Simulation summary

- PbSiC2 (R3m), lattice fixed to that of GeSiC2: rev-vdW-DF2 near-Fermi-level density of states (DOS, window half-width ≈ 0.2 eV) 0.333 states/eV per atom